Simulation summary

Formula	Space group	System	Method	Remark	Result
TiGeO4	Pmmm	-1% uniaxial strain along [100]	PBE	-	longest distance from Ge to its first shell of neighbours 2.002 Å; mean transverse strain 0.350 %
Ti3MoSi3Ge	Pmm2, No. 25	under biaxial strain of +1.2% in the (001) plane	PBEsol	-	longest distance from Ge to its first shell of neighbours 2.917 Å; strain normal to the (001) plane -1.183 %
Ge4SSe2Te	Pm, No. 6	+1.2% [100] uniaxial strain	rev-vdW-DF2	-	longest distance from Ge to its first shell of neighbours 2.615 Å; mean transverse strain -0.394 %
TiNbGe2	Cmmm, No. 65	under biaxial strain of -1.5% in the (001) plane	r²SCAN	-	longest distance from Ge to its first shell of neighbours 3.060 Å; strain normal to the (001) plane 1.430 %
orthorhombic ZnGeN2	-	-	PBEsol	-	longest distance from Ge to its first shell of neighbours 1.879 Å
GeTiO3	Amm2, No. 38	at 16 gigapascals	PBE	-	longest distance from Ge to its first shell of neighbours 1.939 Å; change in volume -11.89 %
GeSi4	Cm, No. 8	under biaxial strain of -0.5% in the (100) plane	PBE	-	longest distance from Ge to its first shell of neighbours 2.429 Å; strain normal to the (100) plane 0.252 %
Y2GeSiO7	C2/m, No. 12	-2% [100] uniaxial strain	PBEsol	-	longest distance from Ge to its first shell of neighbours 1.752 Å; mean transverse strain 0.874 %
Si7Ge3Sn4	Imm2	+1% uniaxial strain along [010]	r²SCAN	-	longest distance from Ge to its first shell of neighbours 2.605 Å; mean transverse strain -0.231 %
Sn3GeO4	C2/m, No. 12	at 6 gigapascals	rev-vdW-DF2	-	longest distance from Ge to its first shell of neighbours 1.914 Å; change in volume -13.75 %
FeGe2	Fmmm	+1% biaxial strain in the (001) plane	PBEsol	-	longest distance from Ge to its first shell of neighbours 3.146 Å; strain normal to the (001) plane -0.475 %
Pt4SiGe3	Pm, No. 6	under biaxial strain of +1% in the (100) plane	PBEsol	-	longest distance from Ge to its first shell of neighbours 2.993 Å; strain normal to the (100) plane -1.048 %
Ge3Si3N8	Pm	-1% uniaxial strain along [001]	PBEsol	-	longest distance from Ge to its first shell of neighbours 1.874 Å; mean transverse strain 0.292 %
SiGe	Cm	+1.2% uniaxial strain along [010]	PBEsol	-	longest distance from Ge to its first shell of neighbours 2.460 Å; mean transverse strain -0.253 %
Sn3GeO8	Immm, No. 71	under biaxial strain of +1.5% in the (100) plane	r²SCAN	-	longest distance from Ge to its first shell of neighbours 2.003 Å; strain normal to the (100) plane -0.936 %
GeSiCSn	Cm, No. 8	under biaxial strain of +1.5% in the (100) plane	PBE	-	longest distance from Ge to its first shell of neighbours 2.706 Å; strain normal to the (100) plane -0.732 %
Pt2Pd2GeSi3	Pm	-1.6% biaxial strain in the (001) plane	PBEsol	-	longest distance from Ge to its first shell of neighbours 2.828 Å; strain normal to the (001) plane 1.870 %
V3GeN	Cmcm	at 10 GPa	r²SCAN	-	longest distance from Ge to its first shell of neighbours 2.523 Å; change in volume -4.321 %
CoNi3Ge2Si2	Pm	+1.5% biaxial strain in the (001) plane	PBEsol	-	longest distance from Ge to its first shell of neighbours 2.794 Å; strain normal to the (001) plane -1.454 %
Ge2Si	Pmn21, No. 31	-1.5% [001] uniaxial strain	LDA	-	longest distance from Ge to its first shell of neighbours 2.430 Å; mean transverse strain 0.436 %
Si3C2Ge	Pmm2, No. 25	-	PBEsol	doubtful: the k-mesh, or the interpolation on it, may be too coarse	longest distance from Ge to its first shell of neighbours 2.396 Å
V2GeO	Cmmm	at 16 GPa	PBEsol	-	longest distance from Ge to its first shell of neighbours 2.554 Å; change in volume -8.845 %
GeSc2SeTe3	Imm2, No. 44	+0.75% [001] uniaxial strain	PBEsol	-	longest distance from Ge to its first shell of neighbours 3.191 Å; mean transverse strain -0.085 %
monoclinic In2Ge2O7	-	under biaxial strain of +3.6% in the (010) plane	PBE	-	longest distance from Ge to its first shell of neighbours 1.793 Å; strain normal to the (010) plane -4.129 %